Simulation summary

We ran HSE06 hybrid DFT on Cu2ZnSiO2Se2 (Fmm2) (at 8 GPa) (remark: doubtful) and found that its calculated band gap is 0.26 eV.